Computed values

- orthorhombic Ni₂MgAsP in Fmm2, #42: DFT (PBEsol) (remark: doubtful: the cell and its end members may not have kept one structure) ΔE_mix vs. I4/mmm MgNi₂P₂ and I4/mmm MgNi₂As₂ 9.271 meV/atom